DFT results

r2SCAN with spin–orbit coupling predicts that mobile electrons in Y2TeS2 in Immm has a Seebeck coefficient at 600 K (doping 1e+18 per cm³) of -640 μV/K, a Seebeck coefficient at 600 K (doping 1e+19 per cm³) of -443 μV/K, a Seebeck coefficient at 600 K (doping 1e+20 per cm³) of -255 μV/K and a Seebeck coefficient at 600 K (doping 1e+21 per cm³) of -109 μV/K.
r2SCAN gives YMg2Cr3S8 in R-3m (at T = 300 K) a cubic forces at classical thermal displacements percent of harmonic of 17, a four phonon percent of heat carrying phonons scattering of 6 and a tunnelling percent of conductivity of 2.